formula  case  functional  remark  IIR per cell (in-plane, x + y) [km/mol]
low-cristobalite SiO2(101) (single-silanol coverage: 4.9 nm⁻²)  band of the bend of CH bonded to two C and Ir (mixed with the skeletal bend at CH bonded to two C and Ir; rock of CH2 bonded to two C; the 5th highest in wavenumber of 5 such; one mode per cell) at the reacting site after the step O-H* + Ir(MeCp)(chd) → O-Ir(chd)* + MeCpH (chd = 1,3-cyclohexadiene), 1.6 nm² surface cell  PBEsol  not checked against measurements; the product may have lower forms; rough, from few k-points  2.4